Computed values

Ni4TiS4 (I-42m) / r2SCAN / magnetization M 0.00 μ_B/atom
CsMn4Cl9 (#88) / r2SCAN+U+rVV10 / magnetization M 0.00 μ_B/atom
Co5GaB2 (#71) / r2SCAN / magnetization M 0.75 μ_B/atom
LiCuUS4 (Imm2) / r2SCAN / magnetization M 0.00 μ_B/atom
CuF2·2H2O (#12) / r2SCAN+U+rVV10 / magnetization M 0.00 μ_B/atom
EuH2P2O7 (#15) / r2SCAN / magnetization M 0.58 μ_B/atom
NaPb2NpTe4 (P2/m) / r2SCAN+rVV10 / magnetization M 0.00 μ_B/atom
Sr2NiO3Cl (#129) / r2SCAN+U / magnetization M 0.14 μ_B/atom